transition-state theory on ωB97M-V//r2SCAN+rVV10 gives the reaction C4H7O2* + H2O → nPrCOOH + OH* at a full inhibitor layer of butanoic acid (bound by nPrCOOH + OH* → C4H7O2* + H2O; 3.4 per nm²) on amorphous SiO2 with 4.1 OH per nm² (1.45 nm² cell, gas at 10 Pa) (remark: r2SCAN+rVV10 missed its lab check on layers' densities and losses; one patch of a glass that a learned potential made; the slab has a lower form) an Arrhenius activation energy of the gaseous product's desorption step, 250 °C of 1.08 eV and a log10 of the rate coefficient for desorption of the gaseous product in s⁻¹ at 250 °C of 8.6.